{"compound": "ordered In0.6Ga0.2Al0.2N", "space_group": "R3m, no. 160", "method": "r²SCAN", "remark": "without LO-TO splitting", "highest Γ-point phonon frequency [cm⁻¹]": 782}
{"compound": "SnZnBa2", "space_group": "Fm-3m, no. 225", "method": "r²SCAN", "remark": "without LO-TO splitting", "highest Γ-point phonon frequency [cm⁻¹]": 95}
{"compound": "VRu2WC4", "space_group": "Pmm2, no. 25", "method": "GGA-PBEsol", "remark": "without LO-TO splitting", "highest Γ-point phonon frequency [cm⁻¹]": 770}
{"compound": "Cu9Au2Ga", "space_group": "P-3m1, no. 164", "method": "GGA-PBEsol", "remark": "without LO-TO splitting", "highest Γ-point phonon frequency [cm⁻¹]": 233}
{"compound": "TiCoCuAl", "space_group": "Pmm2", "method": "GGA-PBEsol", "remark": "without LO-TO splitting", "highest Γ-point phonon frequency [cm⁻¹]": 358}
{"compound": "IrCuBa2Ge6", "space_group": "Amm2, no. 38", "method": "MACE-MPA-0 (machine-learned potential)", "remark": "without LO-TO splitting", "highest Γ-point phonon frequency [cm⁻¹]": 198}
{"compound": "SnIn2ZnN4", "space_group": "I-4, no. 82", "method": "GGA-PBEsol", "remark": "without LO-TO splitting", "highest Γ-point phonon frequency [cm⁻¹]": 608}
{"compound": "NiSnF6", "space_group": "R-3", "system": "at 2.5 GPa", "method": "HSEsol", "remark": "without LO-TO splitting", "highest Γ-point phonon frequency [cm⁻¹]": 644}